| Compound | Symmetry | Case | Method | Average DOS within approximately ±0.2 eV of the Fermi level [states/eV per atom] | Mean carrier speed at the Fermi energy [10⁵ m/s] |
|---|---|---|---|---|---|
| TaPt | Pmma | -1% uniaxial strain along [001] | LDA | 0.810 | 3.973 |